Simulation summary

When In₆Bi(10-11) surface (R-3) (top layer In, then In and In) is calculated with DFT-r2SCAN, the E_vac − E_F is 3.92 eV. When B2 LiHg(110) surface (top layer LiHg, then LiHg) is calculated with DFT-r2SCAN, the E_vac − E_F is 3.56 eV. We ran DFT-r2SCAN on the (10-10) surface of YRh5 (P6/mmm) (ending in YRh over Rh) and found that its E_vac − E_F is 3.32 eV. When Zr₆N(10-11) surface (P-31m) (top layer Zr, then Zr, Zr and N) is calculated with DFT-r2SCAN, the E_vac − E_F is 3.21 eV. When LaRhIn(11-21) surface (P-62m) (top layer 2 Rh, then 2 La) is calculated with DFT-r2SCAN, the E_vac − E_F is 3.22 eV. When the (112) surface of CaPdAgGe2 (I-4m2) (ending in Ge over CaPdAg) is calculated with DFT-r2SCAN, the E_vac − E_F is 4.25 eV. When PrMn₄Al₈(101) surface (I4/mmm) (top layer PrMn₂Al₂, then Al) is calculated with DFT-r2SCAN, the E_vac − E_F is 3.62 eV. When the (100) surface of MoGa4 (Im-3m) (ending in half a plane of Mo over 4 Ga) is calculated with DFT-r2SCAN, the E_vac − E_F is 3.12 eV. We ran DFT-r2SCAN on LaTiNbIr₂(103) surface (I-4m2) (top layer Nb, then Ir) and found that its E_vac − E_F is 3.34 eV. We ran DFT-r2SCAN on TiRh₄In₃(101) surface (I4/mmm) (top layer In, then Rh and Ti) and found that its E_vac − E_F is 4.21 eV. When SrSn₄(001) surface (Cmcm) (top layer Sn, then SrSn) is calculated with DFT-r2SCAN, the E_vac − E_F is 3.87 eV. When 6H-BaRuO₃(0001) surface (P6₃/mmc) (top layer 3 O, then Ba) is calculated with DFT-r2SCAN, the E_vac − E_F is 4.10 eV.